Computed values

DFT-PBEsol run on cubic perovskite rubidium zinc fluoride, [110]–[001] shear strain: +0.75% (remark: without LO-TO splitting) finished: highest phonon wavenumber at q = 0 (without LO–TO splitting) = 379 cm^-1
PET-OMat-S (machine-learned potential) run on ordered GaP0.25As0.75 in Amm2, orthorhombic, +1.5% (001) biaxial strain (remark: without LO-TO splitting) finished: highest phonon wavenumber at q = 0 (without LO–TO splitting) = 315 cm^-1
PET-MAD-S 1.6+D3(BJ) (machine-learned potential) run on gamma-indium monoselenide (remark: without LO-TO splitting) finished: highest phonon wavenumber at q = 0 (without LO–TO splitting) = 233 cm^-1; vs measured: highest zone-centre phonon 225 cm⁻¹ (γ (3R), single crystal, A1 nonpolar mode, Raman scattering)
PET-OMat-S (machine-learned potential) run on NiAs-type SnCu in P63/mmc, -4.5% uniaxial strain along [0001] (remark: without LO-TO splitting) finished: highest phonon wavenumber at q = 0 (without LO–TO splitting) = 251 cm^-1